We ran LDA on the Al$_{Sn}$ defect in Hf$_{5}$SnSb$_{2}$ (space group C2/c) (substitution level 1/4) and found that its near-Fermi-level density of states (DOS, window half-width ≈ 0.4 eV) is 0.697 states/eV per atom.
We ran optB88-vdW on the neutral V$_{Te}$ defect (next to 3 Ag and 3 Sb) in AgSbTe$_{2}$ (space group P$\bar{3}$m1) (36 atoms/cell) and found that its near-Fermi-level density of states (DOS, window half-width ≈ 0.4 eV) is 0.408 states/eV per atom.
When the Ge$_{In}$ defect in Mg$_{2}$AuIn (space group P4/mmm) (substitution level 1/8) is calculated with r²SCAN, the near-Fermi-level density of states (DOS, window half-width ≈ 0.4 eV) is 0.308 states/eV per atom.
We ran HSE03 on Fe$_{4}$PdNi$_{7}$ (space group P$\bar{1}$) and found that its near-Fermi-level density of states (DOS, window half-width ≈ 0.4 eV) is 0.406 states/eV per atom, its degree of spin polarisation around E$_{F}$ is -48.58 % and its largest atomic spin magnetic moment is 3.352 Bohr magnetons.